Computed values

With r2SCAN, we obtain for a Zn atom (bonded to 4 O; 3.06 Å from the defect) at an O vacancy holding one H (charge -1; as H on metal; the missing O was bonded to 1 Ga and 3 Zn; nearest metals Zn at 2.0 Å, Ga at 2.0 Å, In at 2.1 Å, Zn at 2.8 Å and Ga at 2.9 Å) in amorphous InGaZnO4 (cooled at 3 K/ps) (remark: such values missed their lab check; a learned potential made the glass; metals trap two of the electrons, and in HSE06 such forms are almost never as stable as charge +1) a quadrupole coupling C_Q of ⁶⁷Zn of 16.9 MHz and a field-gradient asymmetry η of 0.81.